First-principles data

Crystal; Case; Functional; Remark; Result
amorphous mixed oxide of indium, gallium and zinc in the atomic proportions 10:1:1; O atom (bonded to 4 In at 2.15 to 2.24 Å), quenched structure 3, no defects; LAK on r²SCAN geometries; "such values missed their lab check; a learned potential made the glass"; ¹⁷O QCC (C_Q) 2.36 MHz
non-crystalline Ga2O3; "O atom (bonded to 3 Ga; 2.95 Å from the defect) at interstitial H (charge -1; as H on metal; nearest metals Ga at 1.5 Å, Ga at 3.0 Å, Ga at 3.1 Å, Ga at 3.1 Å and Ga at 3.2 Å)"; r2SCAN; "such values missed their lab check; a learned potential made the glass; usually not the lowest form at this charge"; "¹⁷O QCC (C_Q) 4.78 MHz; ηQ 0.20"
non-crystalline InGaZnO4; "O atom (bonded to 2 Ga and 2 Zn; 3.13 Å from the defect) at interstitial H (charge +1; as a hydroxyl; nearest metals In at 2.5 Å, Ga at 2.5 Å, Zn at 2.5 Å, In at 2.5 Å and In at 3.0 Å)"; r2SCAN; "such values missed their lab check; a learned potential made the glass"; "¹⁷O QCC (C_Q) 2.14 MHz; ηQ 0.40"
amorphous mixed oxide of indium, gallium and zinc in the atomic proportions 1:1:4; "O atom (of a hydroxyl; neighbours Ga at 1.94 Å (which has 4 O), Zn at 2.06 Å (4 O), In at 2.57 Å (6 O); H at 0.970 Å; 0.97 Å from the defect) at interstitial H (charge -1; as a hydroxyl; nearest metals Ga at 2.5 Å, Zn at 2.7 Å, In at 2.8 Å, Ga at 3.4 Å and Zn at 3.6 Å)"; r2SCAN; "such values missed their lab check; a learned potential made the glass; metals trap two of the electrons, and in HSE06 such forms are almost never as stable as charge +1; includes a lasting rearrangement of the glass"; "¹⁷O QCC (C_Q) -6.23 MHz; ηQ 0.28"
amorphous mixed oxide of indium, gallium and zinc in the atomic proportions 4:2:3; O atom (bonded to 1 In and 3 Ga at 1.91 to 2.25 Å), quenched structure 6, no defects; r²SCAN with semicore states; "such values missed their lab check; a learned potential made the glass"; ¹⁷O QCC (C_Q) 2.51 MHz
amorphous mixed oxide of indium, gallium and zinc in the atomic proportions 2:1:2; O atom (bonded to 2 In, 1 Ga and 1 Zn at 1.88 to 2.23 Å), quenched structure 1, no defects; r2SCAN; "such values missed their lab check; a learned potential made the glass; the sign means little, as η is near 1"; "¹⁷O QCC (C_Q) 2.96 MHz; ηQ 0.99"
amorphous mixed oxide of indium, gallium and zinc in the atomic proportions 1:3:6; O atom (bonded to 1 Ga and 3 Zn at 1.93 to 2.09 Å), quenched structure 1, no defects; LAK on r²SCAN geometries; "such values missed their lab check; a learned potential made the glass; the sign means little, as η is near 1"; ¹⁷O QCC (C_Q) -1.28 MHz
amorphous In-Ga oxide (In:Ga = 3:1); O atom (bonded to 3 In at 2.01 to 2.16 Å), defect-free, quenched sample 2; LAK on r²SCAN geometries; "such values missed their lab check; a learned potential made the glass"; ¹⁷O QCC (C_Q) 3.43 MHz
amorphous indium zinc oxide with an atomic In:Zn ratio of 1:1; "O atom (bonded to 3 In; 2.89 Å from the defect) at interstitial H (charge -1; as a hydroxyl; nearest metals Zn at 2.0 Å, In at 2.4 Å, In at 2.7 Å, In at 2.7 Å and In at 3.0 Å)"; HSE06 on r²SCAN geometries; "such values missed their lab check; a learned potential made the glass; metals trap two of the electrons, and in HSE06 such forms are almost never as stable as charge +1"; ¹⁷O QCC (C_Q) 5.49 MHz
amorphous mixed oxide of indium, gallium and zinc in the atomic proportions 1:1:2; "O atom (bonded to 2 Ga and 1 Zn; 3.22 Å from the defect) at interstitial H (charge +1; as a hydroxyl; nearest metals Zn at 2.5 Å, Zn at 2.6 Å, Zn at 2.6 Å, Zn at 2.9 Å and Zn at 3.0 Å)"; LAK on r²SCAN geometries; "such values missed their lab check; a learned potential made the glass; includes a lasting rearrangement of the glass"; ¹⁷O QCC (C_Q) 5.83 MHz
amorphous mixed oxide of indium, gallium and zinc in the atomic proportions 2:1:1; O atom (bonded to 2 In, 1 Ga and 1 Zn at 1.86 to 2.50 Å), quenched structure 7, no defects; LAK on r²SCAN geometries; "such values missed their lab check; a learned potential made the glass; the sign means little, as η is near 1"; ¹⁷O QCC (C_Q) -3.16 MHz
amorphous In-Ga-Zn oxide (In:Ga:Zn = 4:1:1); "O atom (bonded to 3 In; 2.35 Å from the defect) at an O vacancy holding two H (charge 0; as two H on metals; the missing O was bonded to 4 In; nearest metals In at 2.2 Å, In at 2.2 Å, In at 2.2 Å, In at 2.3 Å and In at 3.7 Å)"; LAK on r²SCAN geometries; "such values missed their lab check; a learned potential made the glass; includes a lasting rearrangement of the glass"; ¹⁷O QCC (C_Q) 5.57 MHz
amorphous indium gallium oxide with an atomic In:Ga ratio of 1:2; O atom (bonded to 1 In and 2 Ga at 1.81 to 2.12 Å), quenched structure 1, no defects; r2SCAN; "such values missed their lab check; a learned potential made the glass"; "¹⁷O QCC (C_Q) 5.47 MHz; ηQ 0.21"
amorphous mixed oxide of indium, gallium and zinc in the atomic proportions 2:1:3; O atom (bonded to 2 In and 2 Ga at 1.99 to 2.33 Å), quenched structure 1, no defects; r²SCAN with semicore states; "such values missed their lab check; a learned potential made the glass"; ¹⁷O QCC (C_Q) 1.36 MHz
amorphous indium zinc oxide with an atomic In:Zn ratio of 2:1; "O atom (bonded to 3 In and 1 Zn; 2.73 Å from the defect) at an O vacancy holding one H (charge -1; as H on metal; the missing O was bonded to 3 In and 1 Zn; nearest metals Zn at 1.8 Å, In at 1.8 Å, In at 2.2 Å, Zn at 2.9 Å and In at 3.2 Å)"; HSE06 on r²SCAN geometries; "such values missed their lab check; a learned potential made the glass; it may ionize in a larger cell; metals trap two of the electrons, and in HSE06 such forms are almost never as stable as charge +1"; ¹⁷O QCC (C_Q) -2.30 MHz
amorphous mixed oxide of indium, gallium and zinc in the atomic proportions 3:1:2; "O atom (of a hydroxyl; neighbours In at 2.15 Å (which has 6 O), In at 2.17 Å (6 O), Zn at 2.25 Å (5 O); H at 0.970 Å; 0.97 Å from the defect) at interstitial H (charge -1; as a hydroxyl; nearest metals In at 2.6 Å, In at 2.6 Å, Ga at 2.7 Å, Zn at 2.8 Å and In at 3.1 Å)"; LAK on r²SCAN geometries; "such values missed their lab check; a learned potential made the glass; it may ionize in a larger cell; metals trap two of the electrons, and in HSE06 such forms are almost never as stable as charge +1"; "¹⁷O QCC (C_Q) -5.66 MHz; ηQ 0.64"
amorphous gallium zinc oxide with an atomic Ga:Zn ratio of 1:1; "O atom (bonded to 3 Ga; 3.46 Å from the defect) at interstitial H (charge +1; as a hydroxyl; nearest metals Ga at 2.3 Å, Zn at 2.3 Å, Ga at 2.4 Å, Ga at 2.6 Å and Zn at 2.8 Å)"; r2SCAN; "such values missed their lab check; a learned potential made the glass"; "¹⁷O QCC (C_Q) 6.08 MHz; ηQ 0.28"
amorphous indium zinc oxide with an atomic In:Zn ratio of 1:3; "O atom (bonded to 2 In and 2 Zn; 3.41 Å from the defect) at interstitial H (charge -1; as H on metal; nearest metals Zn at 1.6 Å, Zn at 1.8 Å, Zn at 1.8 Å, Zn at 2.5 Å and Zn at 3.3 Å)"; r2SCAN; "such values missed their lab check; a learned potential made the glass; usually not the lowest form at this charge"; "¹⁷O QCC (C_Q) 1.33 MHz; ηQ 0.49"
amorphous mixed oxide of indium, gallium and zinc in the atomic proportions 1:2:1; O atom (bonded to 2 In, 1 Ga and 1 Zn at 1.87 to 2.48 Å), quenched structure 1, no defects; LAK on r²SCAN geometries; "such values missed their lab check; a learned potential made the glass"; ¹⁷O QCC (C_Q) 3.12 MHz
amorphous mixed oxide of indium, gallium and zinc in the atomic proportions 2:2:1; O atom (bonded to 2 In and 1 Ga at 1.84 to 2.16 Å), quenched structure 4, no defects; r²SCAN with semicore states; "such values missed their lab check; a learned potential made the glass"; ¹⁷O QCC (C_Q) 4.64 MHz
amorphous mixed oxide of indium, gallium and zinc in the atomic proportions 1:3:2; "O atom (bonded to 4 Zn; 3.94 Å from the defect) at an O vacancy holding two H (charge +2; as one H on metal and a hydroxyl; the missing O was bonded to 2 Ga and 1 Zn; nearest metals Ga at 1.9 Å, Ga at 2.0 Å, Zn at 2.9 Å, Ga at 3.3 Å and Ga at 3.3 Å)"; r2SCAN; "such values missed their lab check; a learned potential made the glass"; "¹⁷O QCC (C_Q) -1.33 MHz; ηQ 0.71"
amorphous mixed oxide of indium, gallium and zinc in the atomic proportions 5:1:6; "O atom (bonded to 4 Zn; 3.18 Å from the defect) at an O vacancy (charge 0; the missing O was bonded to 2 In and 2 Zn; nearest metals Zn at 1.7 Å, In at 1.8 Å, In at 2.0 Å, Zn at 2.4 Å and Zn at 3.1 Å)"; HSE06 on r²SCAN geometries; "such values missed their lab check; a learned potential made the glass"; ¹⁷O QCC (C_Q) -2.11 MHz